[PBEsol] HfGeSi2O8 (Cmm2): bulk modulus K = 248 GPa
[WC] Ge2 Hf1 O8 Si1 (Immm) (remark: doubtful: it includes the strain energy of another functional's geometry): heat of formation = -2.3 eV per atom
[r²SCAN] (0001)-oriented Co1 Cu2 Ni3 surface (P-3m1), 18.2 Å slab: mean density of states in a window of roughly ±0.2 eV centred on E_F = 0.926 states/eV per atom, spin polarization around the Fermi energy = -70.40 %, largest on-site spin moment = 2.153 μB
[HISS] Al1 Ba1 F1 Si1 (P4/nmm), neutral silicon vacancy (V_{Si}), 32-site supercell (remark: doubtful): net magnetic moment of the simulation cell (spin only) = 0.500 μB, largest on-site spin moment = 0.033 μB
[HSE06] B1 Fe6 In2 (P-62m): magnetization M = 1.9 μB per atom
[r2SCAN+D3(BJ)-ATM] (010)-oriented Ag1 La1 S1 Sr1 Te2 surface (Cmcm), 7.2 Å slab: surface formation energy = 0.6 J m⁻²
[MACE-MPA-0 (machine-learned potential)] Ag3 Nb1 Se3 Te1 (R3m): volume per atom = 32 A^3/atom
[PET-MAD-S 1.6 (machine-learned potential)] (11-20)-oriented NiAs-type IrSb surface, 10.0 Å slab: surface formation energy = 1.3 J m⁻²
[r²SCAN] (100)-oriented Ba1 Fe1 Mo1 P2 surface (I-4m2), 3.9 Å slab: magnetization M = 0.6 μB per atom
[MACE-MPA-0 (machine-learned potential)] WCoGe (P-62m): wavenumber of the lowest-lying optical phonon at the Brillouin zone centre (negative if imaginary) = 29.97 cm^-1
[r²SCAN] K2PtCl6-type Rb2ZrCl6, neutral rubidium vacancy (V_{Rb}), 36-site supercell (remark: doubtful): net magnetic moment of the simulation cell (spin only) = 1 μB
[HSE06] Cs1 Mg1 Rb1 Sn1 (Amm2), arsenic substitutional on tin (As_{Sn}) (site 1 of 2), 1 out of 8 (remark: doubtful: it includes the strain energy of another functional's geometry): substitution energy E_sub = -0.8 eV